DFT results

Al4NbC5 (I4/m) | HSE06 | average volume per atom: 10.0 Å^3/atom
V5MoFe4 (P4/mmm) | r²SCAN (remark: doubtful) | average volume per atom: 13.1 Å^3/atom
ZrFeSb (P63mc) | PBEsol | average volume per atom: 17.8 Å^3/atom
BaYMn4P4 (P4/mmm), at 1.5 gigapascals | LDA (remark: doubtful) | average volume per atom: 15.3 Å^3/atom